Simulation summary

Al6 Nb1 V1 (No. 123) by r²SCAN => ε_2^inter(3 eV) 24, ε_2^inter(5 eV) 18
Zr6Ni16Ga7 (Fm-3m) by r²SCAN => ε_2^inter(3 eV) 13, ε_2^inter(5 eV) 7.0
C2 La1 Rh1 (No. 9) by r²SCAN => ε_2^inter(3 eV) 15, ε_2^inter(5 eV) 6.7
Ba2In4Ga3Ge (P-4m2) by r²SCAN => ε_2^inter(0.5 eV) 40, ε_2^inter(0.75 eV) 32, ε_2^inter(1 eV) 26, ε_2^inter(1.25 eV) 28, ε_2^inter(1.5 eV) 28, ε_2^inter(2 eV) 24